otherwise clean 1 ML Ge/Si(001)-(2×1), reaction In(CH3)2* → InCH3* + CH3* (decomposition of an adsorbed fragment; the group's CH3 moves to a surface Ge atom that is three or more bonds from its site, and its In atom bonds to a surface Ge atom that is two bonds from its site) at the two atoms of one dimer (Ge-In(CH3)2 and Ge-CH3), 2.36 nm² supercell by HSE06-D3(BJ)//r2SCAN+rVV10 (remark: not checked against measurements) => reaction energy for forming the product at the most favourable site found -0.80 eV